DFT results

The reaction FC6H4NH2* → FC6H4NH2 at a full inhibitor layer of FC6H4NH2 (bound by FC6H4NH2 + OH* → C6H5NF* + H2O; 3.3 per nm²) on amorphous HfO2 with 6.7 OH per nm² (1.19 nm² cell) was studied in rev-vdW-DF2//r2SCAN+rVV10 (remark: r2SCAN+rVV10 missed its lab check on layers' densities and losses; one patch of a glass that a learned potential made), where its ΔE_rxn (adsorbed products) equals -0.06 eV, its E_rxn, separated final state equals 1.06 eV and its E_des of the gaseous product equals 1.13 eV.